Calculations on a neutral Ru vacancy in YRuIrSi2 [I-4m2] (25-atom cell) with HSE12s yield a density of states within about 0.4 eV of the Fermi level of 0.311 states/eV per atom.
With DFT (PBEsol), we obtain for the neutral Zn_Cu defect (4-fold site) in Cu5O8Zn [F-43m] (28-atom cell) a density of states within about 0.4 eV of the Fermi level of 0.620 states/eV per atom, a spin polarisation near the Fermi level of 21.25 %, a net spin moment of the cell of 12.58 μB and a largest spin moment on one atom of 0.773 μB.
Calculations on Ca2Ga7Ge [P-4m2] with HSE06 hybrid DFT yield a density of states within about 0.4 eV of the Fermi level of 0.216 states/eV per atom.
Calculations on the neutral V_Pt defect (next to 6 Al and 3 U) in AlPtU [P-62m] (27-atom cell) with r2SCAN meta-GGA yield a density of states within about 0.4 eV of the Fermi level of 1.011 states/eV per atom, a spin polarisation near the Fermi level of 47.09 %, a net spin moment of the cell of 21.64 μB and a largest spin moment on one atom of 2.323 μB.